Calculated properties

According to r2SCAN meta-GGA, Nb2TaN3 (Amm2) has a density of states N(E) averaged over approximately E_F ± 0.2 eV of 0.059 states/eV per atom.

At the r2SCAN meta-GGA level, chalcopyrite zinc tin phosphide (I-42d) (uniaxially strained by +3% along [110], zero transverse strain) shows a strain-induced change in total energy of 8.418 meV atom⁻¹ and a σ_uniaxial (tensile > 0) of 3.863 GPa.

According to r2SCAN-L, Mn3Nb2Ti (P4/mmm) (+1% uniaxial strain parallel to [100]) has a density of states N(E) averaged over approximately E_F ± 0.2 eV of 0.584 states/eV per atom, a spin polarisation of the electronic states near the Fermi level of -39.90 % and a largest local spin magnetic moment μ_spin of 0.362 μ_B.

According to GGA-PBEsol, SnPbCaSrO6 (Pc) has a cell volume per atom of 13.5 Å^3/atom.

At the GGA-PBEsol level, Ti6Al3CN2 (C2/m) shows a formation enthalpy of -1.07 eV atom⁻¹.

At the GGA-PBEsol level, Ge2BiSbSe5 (Cm) (+1% uniaxial strain parallel to [100]) shows a wavenumber of the lowest-lying optical phonon at the Brillouin zone centre (negative if imaginary) of -46.36 cm-1.

According to GGA-PBEsol, Sn2HgMgP4 (I-4) (-1.6% uniaxial strain parallel to [001]) has a cell volume per atom of 24.8 Å^3/atom.

According to r2SCAN meta-GGA, MgCrTeO6 (P312) has a calculated electronic band gap of 0.00 eV.

According to DFT-LDA, GaInCu6 (P-6m2) has a density of states N(E) averaged over approximately E_F ± 0.2 eV of 0.312 states/eV per atom.

At the PBEsol+DMFT level, Co3Si (Fm-3m) shows a largest lasting magnetic moment of any d shell in the paramagnetic regime of 1.644 μ_B, a max. d-shell μ_inst of 1.867 μ_B and a quasiparticle mass enhancement of 4.660.

At the GGA-PBEsol level, Al4In3P7 (R3m) shows a conduction-band effective mass of 0.36 m0.

According to r2SCAN meta-GGA, Al3GaTe4 (Pm-3m) has a mass density of 5.502 g/cc, an average nearest-neighbour interatomic distance of 2.922 Å, a unit-cell edge length a of 5.843 Å, a mean bond length at the Ga site for 6-fold coordination of 2.922 Å and a mean bond length at the Al site for 6-fold coordination of 2.922 Å.

At the rVV10 level, InAlZn2Ag2Se6 (P1) (remark: doubtful: it includes the strain energy of another functional's geometry) shows a formation enthalpy of -0.52 eV atom⁻¹.

At the PET-MAD-S 1.6 (machine-learned potential) level, Pt3PdTe4 (C2/m) shows a formation enthalpy of -0.24 eV atom⁻¹.

According to DFT-LDA, Ti2MnRu (Fm-3m) has a density of states N(E) averaged over approximately E_F ± 0.2 eV of 0.788 states/eV per atom, an average Fermi velocity of 3.973 10⁵ m/s, a spin polarisation of the electronic states near the Fermi level of -9.49 % and a largest local spin magnetic moment μ_spin of 0.225 μ_B.

At the r2SCAN+rVV10 level, InMgSrLa (F-43m) (remark: doubtful: it includes the strain energy of another functional's geometry) shows a formation enthalpy of -0.36 eV atom⁻¹.